First-principles data

bare TiN(100), reaction WCl5 → WCl4* + Cl* at a full inhibitor layer of aniline (bound by aniline → C6H6N* + ½ H2; 4.5 per nm²), 1.78 nm² cell by r²SCAN+rVV10 → transition-state Bader charge of the reacting Ti atom 1.95 e, transition-state Bader charge of the reacting W atom 2.03 e, transition-state Bader charge of the reacting Cl atom -0.67 e